First-principles data

AlH3I adsorbed on Al/Cu-terminated θ-CuAl2 (101) slab / RPBE//rev-vdW-DF2 (remark: the same calculation in rev-vdW-DF2 missed its lab check) / formation energy (against Al(s), HI(g) and H2(g)) -0.92 eV
gas-phase [Co(tmeda)Cl2] + CH3 ⟶ [Co(CH3N(CH2)CH2CH2N(CH3)CH3)Cl2] + CH4, tmeda: tetramethylethylenediamine / PW6B95-D3(BJ)//ωB97X-D3(BJ) (remark: the same calculation in ωB97M-V missed its lab check on transition metals' reaction enthalpies; spin-contaminated) / reaction enthalpy at 298 K -90.3 kJ/mol
GaF3(01-12) at its fivefold site, reaction Ga* + 3 F* + 3 CH3SH(g) → Ga vacancy + Ga(SCH3)3(g) + 3 HF(g) at a top Ga atom (originally bonded to 5 F), 2.01 nm² cell / RPBE//r2SCAN+rVV10 (remark: r2SCAN+rVV10 missed its lab check on which materials etch) / overall reaction energy per atom removed 1.99 eV
gas-phase reaction between IrCl(CO)3 and SiF2 yielding the insertion product Ir(SiClF2)(CO)3 / ωB97X-D3(BJ) / reaction entropy at 298 K and 1 bar -158.6 J/(mol K) / zero-point contribution to the reaction enthalpy 6.7 kJ/mol
InAs (space group F-43m) doped with Hg to 1.1×10²¹ cm⁻³ (6.25% substitution of In), periodically repeated neutral impurity, at the pure host's r2SCAN+rVV10 lattice constants, SOC not included / r²SCAN (remark: not checked against measurements) / number of free holes per dopant 1
β-Si3N4(0001) with 6.0 NH2 and 6.0 NH per nm², etch step (*N)2(*NH)SiF + HF(g) + H2O(g) → (*N)(*NH)SiF2 + *NH + H2O(g) (HF breaking the Si-N back bond (to *N), with H2O as the proton's relay), 1.50 nm² cell / r2SCAN+rVV10 (remark: this method missed its lab check on barriers; a barrierless path may exist; a higher saddle may lie on the way; the saddle covers only a later part of the step) / activation barrier (from the adsorbed state) 1.30 eV / transition-state energy (relative to the separated reactants) -0.13 eV
cubic Mo in Im-3m, brittle cleavage along a (100) sheet of Au solutes occupying Mo lattice sites, 1 Au per 4 primitive in-plane unit cells (planar density 2.52 × 10¹⁴ cm⁻²), electrically neutral cell, fracture plane between layers initially 1.58 Å apart / PBEsol on rescaled r2SCAN geometries (remark: not checked against measurements; may be of another magnetic state) / change in the rigid work of separation per Au atom (from the pure crystal's) -2.70 eV / peak traction (in rigid separation, estimated at r2SCAN's peak opening) 36.6 GPa / relative change in the peak traction (from the pure crystal's, estimated at r2SCAN's peak opening) -13.2 %
AlN, complex of Si on the Al site and interstitial N, charge -1, spin 1/2, about C1 symmetry, nucleus: N with 1 Si at 1.82 Å and 3 Al at 1.89 to 1.90 Å, 1.82 Å from the atom with the most spin, mean of 2 alike / r2SCAN on HSE06 geometries (remark: this charge is never the stable one) / quadrupole coupling eQVzz/h of ¹⁴N 0.86 MHz / net spin on the atom (in its Voronoi cell) 0.080 electrons
β-Ga2O3 in C2/m, Ta on Ga's site, charge +1, spin 1/2, on the Ga site with 6 O at a mean 2.00 Å, about Cs symmetry, nucleus: Ta with 6 O at 1.97 to 2.14 Å, part of the defect and with the most spin / HSE (remark: transition-metal guests' couplings missed their lab check; sensitive to the k-mesh; much of the isotropic part may be the PAW potential's error; the PAW potential made test molecules' isotropic parts too large; rough, as it's sensitive to the k-mesh; the orbital term is left out, and may be large; the isotropic part lacks core polarization; in a test radical the isotropic part was over 25% off the all-electron value) / principal ¹⁸¹Ta hyperfine value (smallest in size) -103 MHz / principal ¹⁸¹Ta hyperfine value (middle in size) -111 MHz / principal ¹⁸¹Ta hyperfine value (largest in size) -330 MHz
alpha-quartz GeO2, complex of F on the O site and Hf on the Ge site, charge 0, spin 1/2, about C1 symmetry, nucleus: Ge with 3 O at 1.75 to 1.77 Å, with the most spin / PBEsol on HSE06 geometries (remark: this charge is never the stable one; the isotropic part lacks core polarization) / isotropic ⁷³Ge hyperfine coupling a -499 MHz / axial ⁷³Ge hyperfine coupling b (A∥ = a + 2b) -15.4 MHz
zinc-blende GaAs in F-43m, Se on As's site next to a vacancy of Ga, charge 0, spin 1, about Cs symmetry / PBEsol on HSE06 geometries (remark: the ground state is unsure) / net spin on all the As atoms 1.63 electrons / net spin on all the Ga atoms 0.35 electrons / net spin on all the Se atoms 0.02 electrons
one Se atom on free-standing monolayer 1H-WSe2 with two Se vacancies, one in each face and as close as they can be / rev-vdW-DF2 on r2SCAN+rVV10 geometries (remark: barely checked against measurements) / binding energy (at its deepest site, against the free atom, positive if bound) 5.09 eV / energy relative to an adatom on the pristine sheet (at its deepest site) -3.65 eV
4H-CSi in P6_3mc, complex of Sc on the Si site and vanadium on the Si site, 4H polytype, charge +1, spin 1/2, on the quasi-cubic site of Si and the quasi-cubic site of Si, about C1 symmetry, nucleus: C with 3 Si at 1.86 to 1.88 Å and 1 Sc at 2.17 Å, with the most spin / HSE / isotropic ¹³C hyperfine coupling a 58.0 MHz / axial ¹³C hyperfine coupling b (A∥ = a + 2b) 53.2 MHz / net spin on the atom (in its Voronoi cell) 0.563 electrons / net s spin on the atom (in its PAW sphere) 0.018 electrons / net p spin on the atom (in its PAW sphere) 0.301 electrons
Si(001)/nitrided SiO2/HfO2 stack, Hf atom (bonded to 5 O at 1.97 to 2.29 Å and 1 N at 2.25 Å; 2.1 Å into the amorphous HfO2 from the SiO2/HfO2 interface nearest the channel's upper face) in a stack / r2SCAN ΔSCF on HSE06 geometries (remark: atoms' shifts narrowly missed their lab check; one small model of the interface; a final state kept from drawing electrons into an empty level; the frozen core made Hf's shifts 21% too large in test molecules) / core-level Hf 4f binding-energy shift (relative to the mean line inside the amorphous HfO2) -0.51 eV
monoclinic O2Zr, complex of Ti on the Zr site and interstitial O, charge +2, atom: O with 2 O at 1.46 to 1.48 Å, 1 Ti at 2.22 Å and 1 Zr at 2.69 Å, part of the defect / r2SCAN ΔSCF (remark: such values missed their lab check) / initial-state part of the O 1s shift (relative to the mean over O's sites in the perfect crystal) 5.81 eV
Si0.5Ge0.5(100)(2×1) with two Cl per dimer (one on each atom), etch step (*Ge)SiCl3 + *Ge-Cl → *Ge + *Ge + SiCl4(g) (SiCl4 leaving, with a neighbour's Cl; once the site has reacted with 2 Cl2), at the Si that starts bonded to Cl at 2.07, Cl at 2.07, Cl at 2.08, Cl at 2.68 and Ge at 2.55 Å, whose 2.55 Å bond breaks, 1.22 nm² cell / r2SCAN+rVV10 (remark: includes the strain of a crowded layer; one random arrangement of the alloy; so low a frequency is only rough) / lower bound on the transition state's imaginary frequency 85 cm-1